Calculated properties

barium calcium tungstate (Ba2CaWO6) (C2/m), (010) surface, 5.9 Å thick film; PET-OMat-S (machine-learned potential); surface energy: 0.91 J/m²
Y3ScIr4 (P4/mmm); DFT (r2SCAN); density of states within about 0.4 eV of the Fermi level: 0.359 states/eV per atom
Fe4Co (Fmmm); HSEsol; net moment: 2.64 μB per atom
α-cristobalite germania; DFT (r2SCAN); calculated band gap: 4.20 eV [lab value: GeO2 (rutile, P42/mnm): optical gap 5.35 eV (direct-allowed transition)]
GdPdSb2 (P4/nmm), (101) surface, 8.0 Å film; hybrid DFT (HSE06); net moment: 1.84 μB per atom
potassium lithium mercury fluoride (KLiHgF6) (P312), (11-20) surface, 8.1 Å thick film; mBEEF (remark: doubtful: the cells may differ in a second way, such as a distortion that only some of them made, so their differences needn't come from the stated change); calculated band gap: 0.16 eV
Pd8Zn2Se (P4/mmm), Br substituting for Se, 1 in 4; PET-OMat-S (machine-learned potential); substitution energy: 1.56 eV
thallium gallium fluoride (TlGaF6) (R-3), Ge dopant on a Tl site (GeTl), on 1 of 4 sublattice sites; hybrid DFT (HSE06) (remark: doubtful: it includes the strain energy of another functional's geometry); substitution energy: -1.37 eV
zirconium tantalum carbide (ZrTa3C4) (Pmmm), Ti dopant on a Zr site (TiZr), on 1 of 4 sublattice sites; DFT (PBEsol); substitution energy: -0.10 eV
TaNbW2S8 (P-6m2), neutral Ta vacancy, 48-atom cell; TM; density of states within about 0.4 eV of the Fermi level: 0.326 states/eV per atom
molybdenum aluminum oxide (MoAlO4) (Cmmm); PBEsol+DMFT; largest lasting moment of a d shell in the paramagnet: 0.177 μB; largest instantaneous moment of a d shell: 1.585 μB; mass enhancement of the quasiparticles: 1.164
ordered FeIrMnAl0.75Ga0.25 (P-43m); DFT (r2SCAN); density of states within about 0.4 eV of the Fermi level: 0.662 states/eV per atom; spin polarisation near the Fermi level: -51.00 %; highest zone-centre vibration of the computed cell: 340.0 cm⁻¹; largest spin moment on one atom: 3.629 μB; orbital moment of the most magnetic element: 0.050 μB; energy of mixing from FeIrMnGa and FeIrMnAl in the F-43m structure: -1.808 meV/atom